* TiW6 (space group #166), hafnium atom occupying a titanium lattice site, 1 in every 4 substituted: SevenNet-0 (machine-learned potential) ΔE_sub 0.58 eV